First-principles data

HSE06 on r²SCAN geometries gives a Ga atom (bonded to 4 O; 2.83 Å from the defect) at an O vacancy (charge 0; the missing O was bonded to 1 Ga and 2 Zn; nearest metals Zn at 1.3 Å, Ga at 1.6 Å, Ga at 2.8 Å, Zn at 2.9 Å and Zn at 3.4 Å) in amorphous indium gallium zinc oxide with an atomic ratio of In:Ga:Zn = 1:3:6 (remark: such values missed their lab check; a learned potential made the glass) a ⁷¹Ga QCC (C_Q) of 11.6 MHz.
TASK predicts that a missing silicon atom with 3 added H near the interface of amorphous SiO2 on amorphous InGaZnO4 (at a depth of 1.8 Å in amorphous SiO2 from interface 1) (remark: one site in one model; shallow levels aren't counted; includes a wider rearrangement of the stack) has an energetically favored charge state with the Fermi level at the top of the valence band of amorphous InGaZnO4 of 3 e and a defect charge state with the Fermi level at the conduction band edge of amorphous InGaZnO4 of -1 e.